DFT results

the activated complex in the gas-phase protolytic reaction between ReF6 and N2H4 that yields Re(NH2NH)F5 and HF (doublet path) was studied in ωB97X-D3(BJ), where its length of the breaking Re–F bond equals 2.15 Å, its Re-F Mayer bond order (breaking bond) equals 0.52, its length of the breaking H–N bond equals 1.20 Å, its H-N Mayer bond order (breaking bond) equals 0.54, its Re-N distance (forming bond) equals 2.08 Å and its Mayer bond order of the developing rhenium–nitrogen bond equals 1.35.